Computed values

DFT (r2SCAN) run on InGaZnO4 in a low-density amorphous state at 4.75 g/cm³, O atom (bonded to 2 Ga and 1 Zn; 3.29 Å from the defect) at an O vacancy holding two H (charge +2; as one H on metal and a hydroxyl; the missing O was bonded to 1 Ga and 2 Zn; nearest metals Ga at 1.8 Å, Zn at 2.5 Å, Zn at 2.8 Å, In at 3.1 Å and Ga at 3.7 Å) (remark: not checked against measurements; a learned potential made the glass; without the cell's charged background, about 0.2 eV higher per unit of positive charge; with the core hole its sign may differ) finished: ΔE_B(O 1s, initial state) with respect to the pristine-film O average = 0.14 eV, ΔE_B(O 1s, initial state) with respect to the same site in the defect-free cell = 0.09 eV